Simulation summary

At the BLYP+D3(BJ) level, orthorhombic Ga2MgTe4 in Aem2, orthorhombic (remark: doubtful: it includes the strain energy of another functional's geometry) shows an energy difference ΔE with respect to the I-42m ordered configuration of -3.104 meV per atom.
At the DFT-PBEsol level, Ni7Ge in P-6m2 (+3.6% biaxial strain in the (0001) plane) shows a magnetic moment per atom of 0.32 μ_B/atom.